Simulation summary

wurtzite GaN (space group P63mc), Pt on Ga's site, charge -1, 2 unpaired electrons, no free-carrier scattering, 1e20 defects/cm³ | HSE06 (partly with r2SCAN force constants) + T-matrix and Boltzmann transport (remark: the same calculation in r2SCAN missed its lab check on dopants that give free carriers; leaves out scattering by the defect's spin or reorientation) | mean phonon-defect scattering rate from the mass change alone (1 THz): 0.16 ns⁻¹ | mean phonon-defect scattering rate from the mass change alone (1.5 THz): 1.0 ns⁻¹ | mean phonon-defect scattering rate from the mass change alone (2 THz): 4.7 ns⁻¹ | mean phonon-defect scattering rate from the mass change alone (3 THz): 94 ns⁻¹ | mean phonon-defect scattering rate from the mass change alone (4 THz): 84 ns⁻¹ | mean phonon-defect scattering rate from the mass change alone (6 THz): 34 ns⁻¹
3C-SiC (space group No. 216), Mn_Si, defect conc. 1E20/cm³, zero charge, 3 unpaired e⁻ | r2SCAN + T-matrix and Boltzmann transport (remark: this method missed its lab check; leaves out scattering by the defect's spin or reorientation; rough, as its electronic state depends on the k-points; rough, as an atom is too loosely held to be harmonic; sensitive to a small gap between the defect's levels) | mean phonon-defect scattering rate from the mass change alone (2 THz): 0.065 ns⁻¹ | mean phonon-defect scattering rate from the mass change alone (3 THz): 0.39 ns⁻¹ | mean phonon-defect scattering rate from the mass change alone (4 THz): 1.6 ns⁻¹ | mean phonon-defect scattering rate from the mass change alone (6 THz): 19 ns⁻¹ | mean phonon-defect scattering rate from the mass change alone (8 THz): 95 ns⁻¹ | mean phonon-defect scattering rate from the mass change alone (12 THz): 40 ns⁻¹
wurtzite AlN (space group No. 186), C_N, q = +5, C relaxed into a vacancy–C_i-like complex, phonon–electron scattering omitted, n_def = 1 × 10^20 cm^-3 | r2SCAN + T-matrix and Boltzmann transport (remark: this method missed its lab check on dopants that give free carriers) | mean phonon-defect scattering rate from the mass change alone (2 THz): 0.00060 ns⁻¹ | mean phonon-defect scattering rate from the mass change alone (3 THz): 0.0030 ns⁻¹ | mean phonon-defect scattering rate from the mass change alone (4 THz): 0.0094 ns⁻¹ | mean phonon-defect scattering rate from the mass change alone (6 THz): 0.051 ns⁻¹ | mean phonon-defect scattering rate from the mass change alone (8 THz): 0.25 ns⁻¹ | mean phonon-defect scattering rate from the mass change alone (12 THz): 0.16 ns⁻¹
diamond cubic Si (space group No. 227), Mn_Si, charge state +1, 2 unpaired electrons, free-carrier scattering neglected, defect concentration 1 × 10²⁰ cm⁻³ | HSE06 (partly with r2SCAN force constants) + T-matrix and Boltzmann transport (remark: the same calculation in r2SCAN missed its lab check on dopants that give free carriers; leaves out scattering by the defect's spin or reorientation; from a small supercell, whose images affect the defect strongly) | mean phonon-defect scattering rate from the mass change alone (1 THz): 0.025 ns⁻¹ | mean phonon-defect scattering rate from the mass change alone (1.5 THz): 0.14 ns⁻¹ | mean phonon-defect scattering rate from the mass change alone (2 THz): 0.56 ns⁻¹ | mean phonon-defect scattering rate from the mass change alone (3 THz): 7.3 ns⁻¹ | mean phonon-defect scattering rate from the mass change alone (4 THz): 39 ns⁻¹ | mean phonon-defect scattering rate from the mass change alone (6 THz): 23 ns⁻¹
rocksalt MgO, Re_Mg, q = -1, defect density 1×10²⁰ cm⁻³, without phonon-carrier scattering | r2SCAN + T-matrix and Boltzmann transport (remark: this method missed its lab check on dopants that give free carriers) | mean phonon-defect scattering rate from the mass change alone (2 THz): 9.9 ns⁻¹ | mean phonon-defect scattering rate from the mass change alone (3 THz): 420 ns⁻¹ | mean phonon-defect scattering rate from the mass change alone (4 THz): 200 ns⁻¹ | mean phonon-defect scattering rate from the mass change alone (6 THz): 47 ns⁻¹ | mean phonon-defect scattering rate from the mass change alone (8 THz): 27 ns⁻¹ | mean phonon-defect scattering rate from the mass change alone (12 THz): 22 ns⁻¹